Computed values

- LaTaN2O in Fmmm: MS-B86bl theoretical electronic band gap 0.77 eV; vs experimental value: LaTaN2O (perovskite): optical gap = 2.0 eV (powder, 298 K, diffuse reflectance onset)
- NbRu5Al4 in P4/mmm, at 6 GPa: DFT-HSE06 theoretical electronic band gap 0.00 eV
- trigonal Al1 F6 Ni1 Tl1 in P312, No. 149, (0001) plane strained biaxially by +3.6%: mTASK theoretical electronic band gap 3.86 eV
- Nb12MoW3 in I4/mmm, +1% biaxial strain in the (001) plane, other dimensions held: PBEsol+DMFT theoretical electronic band gap 0.00 eV
- CuNiPt6 in I4/mmm: v2-sregTM theoretical electronic band gap 0.00 eV
- orthorhombic O3 Sr1 Zr1 in Cmcm, No. 63, under an applied pressure of 7.5 GPa: DFT-HSE06 theoretical electronic band gap 5.23 eV
- stannite Cu₂ZnGeS₄ in I4̄2m, No. 121: revPBE0 theoretical electronic band gap 2.40 eV; vs experimental value: band gap = 2.25 eV (stannite, 300 K, direct)
- cubic Bi2 Ge2 O7 in Fd3̄m, No. 227: DFT-HSE06 theoretical electronic band gap 3.84 eV
- monoclinic Al2 F8 Hf1 in C2/m, No. 12, (010) plane strained biaxially by -1%: DD-PBE0 theoretical electronic band gap 5.77 eV
- orthorhombic ordered NaGaSe₀.₅Te₁.₅ in Fmm2, No. 42, lattice fixed to that of In₂Ga₂SeTe₃: DFT-HSE06 theoretical electronic band gap 1.21 eV
- monoclinic Ag2 S1 Sn1 Te3 Zn1 in Cm, No. 8: PBE0 theoretical electronic band gap 1.06 eV
- Ba2TlSbO6 in P4/mmm, P4/mmm order with 33% unlike pairs: DFT-HSE06 theoretical electronic band gap 0.00 eV
- cubic B1 N3 Zr4 in Pm3̄m, No. 221, under an applied pressure of 8 GPa: r2SCAN+SOC theoretical electronic band gap 0.00 eV
- γ-SeO₂: B1WC theoretical electronic band gap 4.96 eV
- Pb4Sn2Se5Te in P3m1, at 8 GPa: DFT-HSE06 theoretical electronic band gap 0.00 eV
- orthorhombic Co1 Nb1 Ru3 Ti3 in Amm2, No. 38: DFT-r2SCAN theoretical electronic band gap 0.00 eV
- B4NP2As in P3m1, at 7.5 GPa: DFT-HSE06 theoretical electronic band gap 0.66 eV
- Pb2MgZnSe4 in Pm: DSH theoretical electronic band gap 2.56 eV
- triclinic C1 Ge10 Si1 Sn4 in P1, No. 1, (001) plane strained biaxially by -2.25%: MS2 theoretical electronic band gap 0.00 eV
- orthorhombic ordered Hf₀.₅Zr₀.₅Mo₃N₄ in Fmmm, No. 69: DFT-PBEsol theoretical electronic band gap 0.00 eV
- tetragonal Au1 Br4 Cl2 Cs2 Cu1 in I4/mmm, No. 139, -3% strain applied along the [100] axis: TASK theoretical electronic band gap 0.62 eV
- tetragonal Eu1 Ge3 Pt1 in I4mm, No. 107, [100], [001] shear strain component = +0.75%: DFT-PBEsol theoretical electronic band gap 0.00 eV
- CsCl-type CsBr in Pm3̄m, No. 221: DFT-HSE06 theoretical electronic band gap 5.51 eV; vs experimental value: band gap = 7.3 eV
- orthorhombic Cu2 Mo1 Se4 in Aem2, No. 39: rev-vdW-DF2 (remark: doubtful: it relaxed to a cell whose proportions differ from the given one's by over 8%) theoretical electronic band gap 0.00 eV
- tetragonal F2 H4 Lu1 Sc1 in I4/mmm, No. 139, lattice fixed to that of LuAlH₄F₂: DFT-HSE06 theoretical electronic band gap 3.35 eV
- rhombohedral Al2 Ga4 In1 Sb7 in R3m, No. 160: DFT-r2SCAN theoretical electronic band gap 0.22 eV
- ScAl2Ga2N5 in I-4m2, +0.5% biaxial strain in the (001) plane: DFT-HSE06 theoretical electronic band gap 3.71 eV
- rhombohedral In1 La1 S2 in R3̄m, No. 166: AM05 theoretical electronic band gap 0.00 eV
- trigonal ordered Hf₀.₂₅Zr₀.₇₅Sb₀.₅P₀.₅ in P3m1, No. 156: DFT-HSE06 theoretical electronic band gap 0.00 eV
- Cl3 In1, sheet: DFT-r2SCAN theoretical electronic band gap 4.60 eV
- Ta2NbIr3Al3 in Amm2: DFT (LDA) theoretical electronic band gap 0.00 eV
- gamma-Ge₃N₄: mBJ theoretical electronic band gap 3.62 eV